DFT results

## amorphous Ga-Zn-O with Ga:Zn = 1:5, O atom (bonded to 3 Zn; 3.82 Å from the defect) at interstitial H (charge -1; as a hydroxyl; nearest metals Zn at 2.4 Å, Zn at 2.4 Å, Zn at 2.6 Å, Zn at 2.6 Å and Zn at 2.7 Å)
DFT (r2SCAN) results
remark: such values missed their lab check; a learned potential made the glass; metals trap two of the electrons, and in HSE06 such forms are almost never as stable as charge +1; includes a lasting rearrangement of the glass
quadrupole coupling C_Q of ¹⁷O: 4.05 MHz
field-gradient asymmetry η: 0.70

## gas-phase reaction SiCl3OH → SiCl2OH + Cl
PBE0-D3(BJ) results
remark: not checked against measurements
reaction enthalpy at 298 K: 456.0 kJ/mol
reaction entropy at 298 K and 1 bar: 147 J/(mol K)

## gas-phase reaction Al(C2H5)2I → Al(C2H5)(CH2)I + CH3
PBE0-D3(BJ) results
remark: not checked against measurements
reaction enthalpy at 298 K: 341.1 kJ/mol
reaction entropy at 298 K and 1 bar: 171 J/(mol K)

## single gas-phase pair of neutral Be and Tc atoms, lowest-energy state found, with respect to the isolated atoms
scalar-relativistic LDA results
remark: not checked against measurements
interaction energy (0.8 Å apart): 77.89 eV
interaction energy (0.9 Å apart): 46.24 eV
interaction energy (1 Å apart): 27.38 eV
interaction energy (1.1 Å apart): 16.35 eV
interaction energy (1.2 Å apart): 9.252 eV
interaction energy (1.3 Å apart): 5.011 eV

## N_O near the a-SiO2/a-InGaZnO4 interface (model 2), 6.4 Å into the a-InGaZnO4 from interface 1
TASK results
remark: one site in one model; a metastable level in HSE06; the glass itself may hold the carrier; a nearby site is lower; a lower state of another sort isn't counted; includes a wider rearrangement of the stack; the same calculation in HSE06 missed its lab check
transition level above valence band of amorphous InGaZnO4 (+2/+1): 0.69 eV
transition level above valence band of amorphous InGaZnO4 (+1/0): 0.25 eV

## step in which adsorbed CH3N(C)CH2 and adsorbed O react to give adsorbed CH3N(C)CH and adsorbed OH on Ru(0001)
r2SCAN+rVV10//rev-vdW-DF2 results
remark: the same calculation in rev-vdW-DF2 missed its lab check
activation barrier from the separately adsorbed reactants: 1.73 eV

## amorphous In-Ga-Zn-O (In:Ga:Zn = 3:2:1), In atom (bonded to 5 O; to 6 O without the defect; 2.25 Å from the defect) at an O vacancy (charge 0; the missing O was bonded to 2 In and 1 Ga; nearest metals In at 1.8 Å, In at 2.3 Å, Ga at 2.6 Å, Ga at 3.0 Å and Ga at 3.3 Å)
HSE06 on r2SCAN geometries results
remark: such values missed their lab check, which had only other elements; a learned potential made the glass; it may ionize in a larger cell
quadrupole coupling C_Q of ¹¹⁵In: -204 MHz

## NH2/NH-terminated β-Si3N4(0001) (6.0 NH2/nm², 6.0 NH/nm²), etch step (*N)2SiF2 + MeOH(g) → (*N)SiF2(OCH3) + *NH (MeOH breaking the Si-N back bond; once the site has reacted with 1 HF; the site also has a dative bond to *NH2), 1.50 nm² slab model
HSE06-D3(BJ)//r2SCAN+rVV10 with a ωB97M-V cluster correction results
remark: not checked against measurements; other bonds change too
reaction energy (from the separated reactants to the product): -1.04 eV